Calculated properties

wurtzite zinc telluride (space group P6$_{3}$mc), (10-10) surface plane, slab thickness = 14.8 Å; PBEsol; E$_{vac}$ − E$_{CBM}$ 3.5 eV [experiment: ZnTe (cubic, F-43m): electron affinity 3.5 eV]
MgScAlO4 (space group R3m), (11-20) surface, 4.9 Å film; revPBE; E$_{vac}$ − E$_{CBM}$ 1.6 eV